With HISS, we obtain for hydrogen at an interstitial site in alpha-quartz SiO₂ [P3₂21] (N↑ − N↓ equivalent to 1 μB at q = 0 and 0 μB at q = -1) (remark: one charge is never the lowest (negative U); one vibration describes it poorly; from an extrapolated curve; such barriers missed their lab check, and real ones can be far lower) a classical thermal barrier for hole capture from the 1D configuration-coordinate model, starting charge state -1 of 1.98 eV. With ωB97M-V/SMD//B3LYP-D4, we obtain for the third transition state in the aqueous cleavage of the Si-O bond of Si(OH)3-OH by HF with H3PO4 (3 further explicit waters, etchant at 1 mol/L, its parts already together, associative path; at this point: Si-O breaks) a WBI(Si–O_leaving) of 0.22, an intrinsic atomic orbital partial charge on the central silicon atom of 1.96 e and a partial charge on the leaving oxygen from intrinsic atomic orbital analysis of -0.75 e. With r²SCAN+rVV10, we obtain for an adsorbed Ru monomer on clean α-Al₂O₃(0001) (remark: this method missed its lab check on barriers; functionals disagree on its spin) an activation energy for adatom hopping along the easiest direction of 0.406 eV. With DFT (r2SCAN), we obtain for Ti-doped polar orthorhombic ZrO₂ (Pca2₁) with Ti on 12.5% of cation sites ((001) growth plane, -2% biaxial strain, disorder represented by a single quasi-random Zr₂₈Ti₄O₆₄ supercell) (remark: not checked against measurements) a ⟨ε^S⟩, static relative permittivity of 28.9, a κ along the surface normal of the film (static, fixed strain) of 33.4, an ε∞ (mean) of 5.28, an ε11^S (static, a = long axis) of 23.9, a clamped static relative permittivity along b of 29.4 and a static dielectric constant along the polar c axis at fixed strain of 33.4. Calculations on the gas-phase reaction TaF(OH)4 → Ta(OH)4 + F with r²SCAN-D4//PBE0-D3(BJ) yield a bond dissociation enthalpy (BDE) at 298 K of 604.4 kJ/mol. With r²SCAN+rVV10, we obtain for a loss peak (mostly the O-H stretch of OH bonded to two Zr; the higher in wavenumber of 2 such) in the infrared difference spectrum (after less before, reacting groups only, field normal to the surface, 20 cm-1 line width) of the step O-H* + HfCl4 → O-HfCl3* + HCl on hydroxylated (-111) surface of monoclinic ZrO₂ with 4.5 bridging OH groups per nm² (in-plane cell area of 1.3 nm²) (remark: such values missed their lab check in r2SCAN+rVV10; the product may have lower forms) a harmonic wavenumber of 3779 cm-1. With PBEsol on HSE06 geometries, we obtain for a silicon interstitial in zinc blende Si₀.₅Ge₀.₅ [F-43m] (an ordered alloy, charge -1, spin 1/2, about C1 symmetry, nucleus: Si with 1 Si at 2.35 Å and 3 Ge at 2.41 Å, 4.34 Å from the atom with the most spin) (remark: the state is in doubt; probably depends on the cell's size) a site spin magnetisation (Voronoi-cell integration) of 0.030 electrons. Calculations on gas-phase abstraction from AlH(CH₃)₂ by atomic chlorine to form Al(CH₃)₂ and HCl with ωB97M-V on a saddle from the learned potential OrbMol-v2 (remark: not checked against measurements; DFT didn't confirm this saddle) yield a ΔEel(TS) vs. isolated reactants for the S = 1/2 path of -82.0 kJ/mol. Calculations on the etch step *PtF3 + *F → PtF4(g) (the Pt is an adatom, and takes F from the terrace) on Pt(111) with 0.9 F per nm² on its terrace (1.07 nm² cell) with r²SCAN+rVV10 (remark: not checked against measurements; its electronic state is in doubt; the open-shell product is less sure) yield a largest cumulative energy rise from any state to a later one on the reaction and desorption pathway of 3.23 eV. With ωB97X-D3(BJ), we obtain for the pre-reaction complex of the gas-phase ligand exchange RuOF₄ + AlCl₃ → RuOClF₃ + AlCl₂F (total electron spin 0) a S − ΣS(free reactants) at 298 K, 1 bar of -149.2 J/(mol K) and a Hirshfeld charge of the first reactant fragment of 0.27 e. Calculations on the oxygen interstitial (O_i) in the vicinity of the bixbyite In₂O₃(001)–amorphous Al₂O₃ interface (1.9 Å from interface 2 in a-Al₂O₃, coordinated by 2 Al and 1 In in the +2 charge state and by 4 Al in the -2 charge state) with hybrid DFT (HSE06) (remark: one site in one model; a metastable level; the glass itself may hold the carrier; the defect moves or rebonds away from this site; its depth differs with its charge; this method missed its lab check) yield a (-1/-2) charge transition level above the VBM of amorphous Al₂O₃ of 1.94 eV and a CTL (-1/-2) depth below the a-Al₂O₃ CBM of 3.50 eV. With rev-vdW-DF2, we obtain for RuI adsorbed on Ru/Si-terminated CsCl-type RuSi(110) a Bader charge on the adsorbate (net) of -0.73 e, a change in work function due to adsorption of one adsorbate per 0.97 nm² of -0.08 eV and a highest harmonic vibrational frequency of the adsorbate of 200 cm-1.